{"compound": "Ba3SrCuO5", "space_group": "Cmcm", "method": "r²SCAN", "calculated minimum direct band gap [eV]": 1.07}
{"compound": "B8 I6 S3 Se12", "space_group": "No. 11", "method": "r²SCAN", "calculated minimum direct band gap [eV]": 1.55, "calculated SOC-corrected band gap [eV]": 1.58}
{"compound": "Gd1 N4 Nb1 V1", "space_group": "No. 38", "method": "r²SCAN", "V/N [Å³/atom]": 11.1}
{"compound": "FeS", "space_group": "R3m", "method": "r²SCAN+rVV10", "magnetic moment [μ_B/atom]": 0.00}
{"compound": "La1 O6 Sb1 Ti1", "space_group": "No. 149", "method": "HSE", "magnetic moment [μ_B/atom]": 0.00}
{"compound": "bismuth oxide", "space_group": "No. 136", "method": "HSE", "calculated minimum direct band gap [eV]": 1.81, "experimental value": "Bi2O3 (β, tetragonal, P-421c): band gap 2.58 eV"}
{"compound": "Bi1 Pd4 Sb12", "space_group": "No. 1", "method": "r²SCAN", "D_calc [g/cc]": 8.01, "energy relative to competing phases [meV per atom]": 83, "cohesive energy per atom [eV per atom]": 3.06, "DOS at EF [per eV per atom]": 0.39}
{"compound": "Cl6 F1 Fe1 Li4", "space_group": "No. 216", "method": "r²SCAN+U", "D_calc [g/cc]": 2.03, "energy relative to competing phases [meV per atom]": 39}
{"compound": "Rh1 Tc3", "space_group": "No. 25", "method": "r²SCAN", "D_calc [g/cc]": 11.76, "cohesive energy per atom [eV per atom]": 6.17, "DOS at EF [per eV per atom]": 0.985}
{"compound": "As4 Ba2 Fe2 O1 Ti2", "space_group": "No. 139", "method": "r²SCAN", "D_calc [g/cc]": 5.83, "cohesive energy per atom [eV per atom]": 4.67, "DOS at EF [per eV per atom]": 0.38}
{"compound": "Ag2 Cu1 O2", "space_group": "No. 71", "method": "r²SCAN", "D_calc [g/cc]": 8.02, "energy relative to competing phases [meV per atom]": 53, "cohesive energy per atom [eV per atom]": 3.42, "DOS at EF [per eV per atom]": 0.14}
{"compound": "Ca1 S1 Se1 Sr1", "space_group": "No. 123", "method": "vdW-DF-cx", "magnetic moment [μ_B/atom]": 0.00}
{"compound": "Lu6AgC2Bi", "space_group": "Fm-3m", "method": "r²SCAN", "magnetic moment [μ_B/atom]": 0.00}
{"compound": "Cl2 Cs1 I4 Nb1", "space_group": "No. 119", "method": "HSEsol", "V/N [Å³/atom]": 43.1}
{"compound": "As1 B2", "space_group": "No. 12", "system": "start: r²SCAN", "method": "GW (G0W0@r²SCAN)", "calculated band gap [eV]": 2.51}
{"compound": "La1 Mo1 N3", "space_group": "No. 57", "method": "r²SCAN", "magnetic moment [μ_B/atom]": 0.00}